First-principles data

Q: What does r²SCAN give for AuCuRb₂C₄ (P4/mmm, tetragonal) (1 + 1 superlattice)?
A: The E_onset (α = 10 μm⁻¹) is 2.338 eV, the index of refraction at 193 nm is 1.474 and the imaginary refractive index (193 nm) is 0.454.

Q: What does TASK give for GeSeS (P-4m2, tetragonal) (2 + 2 superlattice)?
A: The E_onset (α = 10 μm⁻¹) is 3.807 eV, the spectral reflectance at 589 nm is 19.32 %, the index of refraction at 589 nm is 2.568, the imaginary refractive index (589 nm) is 0.035, the index of refraction at 193 nm is 2.250 and the imaginary refractive index (193 nm) is 1.959.